At the HSE level, the point defect F_O in alpha-SnO (remark: further charges may be stable) shows a (1+/0) donor level above the valence band of 0.30 eV and a donor ionization energy (1+/0) of 0.01 eV.
At the HSE level, F on O's site in Bi2O3 in P-421c (site 8e at 0.18 0.21 0.55) shows a (1+/0) donor level above the valence band of 2.68 eV and a donor ionization energy (1+/0) of 0.00 eV.
At the HSE level, the point defect Se_Al in Al₂GeSe in I4̄2d, no. 122 shows a (1+/0) donor level above the valence band of 0.30 eV, a donor ionization energy (1+/0) of 1.51 eV, an acceptor ionization energy (0/1−) of 0.79 eV and a (0/1−) acceptor level below the conduction band of 1.02 eV.
According to r²SCAN with HSE06 band edges, the point defect Sᵢ in AgInS₂ in Pna2₁, no. 33 has a (1+/0) donor level above the valence band of 0.45 eV and a donor ionization energy (1+/0) of 1.15 eV.
At the HSE level, the point defect N_Se in Ag₂In₂TeSe₃ in C2, no. 5 (Wyck. 2b, frac. coords. 0 0.76 0.5) shows an acceptor ionization energy (0/1−) of 0.05 eV and a (0/1−) acceptor level below the conduction band of 0.88 eV.
At the HSE level, the point defect Cl_O in perovskite YScO₃ (Wyckoff 4c, x = 0.44, y = 0.25, z = 0.63) (remark: further charges may be stable) shows a (1+/0) donor level above the valence band of 5.66 eV and a donor ionization energy (1+/0) of 0.67 eV.
At the DD-RSH-CAM level, the point defect V_O in Y₄Al₄O₁₁ in P1, no. 1 (at (0.22, 0.84, 0.71), Wyckoff 1a) (remark: The perfect crystal gains by a distortion that a defect or a carrier set off in another calculation, so it is probably unstable at 0 K, and these numbers are for the undistorted form) shows a (1−/2−) double acceptor level above the valence band of 2.83 eV and a (1−/2−) double acceptor level below the conduction band of 0.60 eV.
According to r²SCAN with HSE06 band edges, Te on Bi's site in half-Heusler YPdBi in F-43m has a (1+/0) donor level above the valence band of 0.28 eV and a donor ionization energy (1+/0) of 0.02 eV.